DFT results

1. GaAl$_{2}$B$_{2}$N$_{5}$ (space group Imm2), P = 8 GPa: DFT-r2SCAN lowest zone-centre optic mode frequency (negative when imaginary) 187.1 1/cm, directionally averaged lattice thermal conductivity κ$_{L}$ at room temperature 65.91 W/(m K), κ$_{l}$,avg (300 K, no isotope scattering) 69.17 W/(m K)
2. Y$_{4}$Cu$_{3}$AgSn$_{2}$ (space group Cm): SevenNet-0 (machine-learned potential) (remark: doubtful: the cell and its end members may not have kept one structure) mixing energy relative to Y$_{2}$Cu$_{2}$Sn and Y$_{2}$Ag$_{2}$Sn in the Cmmm structure 12.04 meV atom⁻¹
3. ReNi$_{2}$ (space group Cmcm): CHGNet 0.3.0 (machine-learned potential) volume 12.1 Å^3/atom
4. ordered Ge$_{0.25}$Si$_{0.75}$C (space group P$\bar{4}$m2), uniaxially strained by -3% along [001]: DFT-r2SCAN unit-cell parameter a 3.143 angstrom, c lattice constant 8.548 angstrom, theoretical density 4.029 g cm⁻³, average nearest-neighbor distance 1.891 angstrom, smallest first-neighbour distance of germanium 1.948 angstrom, longest Ge bond length in the first coordination shell 1.948 angstrom
5. CN (space group Pnnm), uniaxially strained by +1% along [010]: DFT-HSE06 volume 6.1 Å^3/atom
6. Li$_{2}$CdTi$_{6}$C$_{3}$ (space group Cm): GAM volume 14.9 Å^3/atom
7. Ni4N (space group Pm-3m), +2.4% biaxial strain in the (001) plane: DFT-r2SCAN (remark: doubtful: the cells may be in different spin or electronic states, so their differences needn't come from the stated change) net magnetic moment μ 0.43 μB/atom
8. GaAl$_{2}$N$_{3}$ (space group I$\bar{4}$m2), uniaxially strained by -3% along [001]: DFT-PBEsol (remark: without LO-TO splitting) ω$_{max}$(Γ) 760 1/cm
9. CuGeF$_{6}$ (space group P$\bar{1}$), (001)-plane biaxial strain: -1%: SevenNet-0 (machine-learned potential) (remark: without LO-TO splitting) ω$_{max}$(Γ) 587 1/cm
10. BaPdSnSi$_{2}$ (space group I4mm): DFT-r2SCAN phonon-limited basal-plane resistivity at room temperature 16.19 μΩ cm, c-axis electron-phonon resistivity at room temperature 34.45 μΩ cm, electron-phonon coupling strength λ 0.452, average distance an electron travels between collisions at room temperature 8.571 nm
11. NbRuRhPt (space group Pmmm): DFT-r2SCAN volume 14.8 Å^3/atom
12. LaPdGa$_{2}$Si (space group I4mm): rev-vdW-DF2 formation energy per atom -0.73 eV per atom
13. K$_{2}$CdSnS$_{4}$ (space group I$\bar{4}$2m), +1.5% (110) biaxial strain, out-of-plane dimension fixed: DFT-HSE06 calculated minimum vertical band gap 3.111 eV
14. YScO$_{3}$ (space group R3c): DFT-PBEsol calculated minimum vertical band gap 4.572 eV
15. ScZr$_{2}$N$_{2}$ (space group Immm): optB86b-vdW (remark: doubtful: it includes the strain energy of another functional's geometry) formation energy per atom -1.64 eV per atom
16. Sc$_{2}$CuAl$_{3}$ (space group R$\bar{3}$m): DFT-PBEsol lowest zone-centre optic mode frequency (negative when imaginary) 126.0 1/cm, phonon-limited basal-plane resistivity at room temperature 19.37 μΩ cm, c-axis electron-phonon resistivity at room temperature 14.78 μΩ cm, electron-phonon coupling strength λ 0.308, average distance an electron travels between collisions at room temperature 6.402 nm